First-principles data

hybrid DFT (HSE06) gives a sheet of SnGeTe3 (P-31m) (2 layers thick) a density of states within about 0.2 eV of the Fermi level of 0.368 states/eV per atom.
hybrid DFT (HSE06) predicts that ordered W0.75Mo0.25N (Pmn2_1) (remark: doubtful: it includes the strain energy of another functional's geometry) has an energy of formation of -0.1 eV/atom.
PBEsol+DMFT gives the (100) surface of CoGe (Pnma) (13.4 Å film) a largest lasting moment of a d shell in the paramagnet of 0.784 μB, a largest instantaneous moment of a d shell of 1.556 μB and a mass enhancement of the quasiparticles of 2.128.
SCAN+rVV10 predicts that an AgIn4(110) slab (I4/mmm) (4.6-Å-thick slab) has a work function of 4.1 eV.
DFT (r2SCAN) gives a Ca2ZnNAs(010) slab (P2_1/m) (7.6-Å-thick slab) an ionization energy of 3.9 eV.
hybrid DFT (HSE06) predicts that strontium lanthanum gallate (I4mm) has a volume of 13 Å³/atom.
r²SCAN+D3(BJ) gives In2GaTeSe2 (Cm) an energy of formation of -0.6 eV/atom.
hybrid DFT (HSE06) gives substitutional rhodium (site 3 of 3) in open-framework silicon (Si24) (1/36 substitution) a substitution energy of 0.7 eV.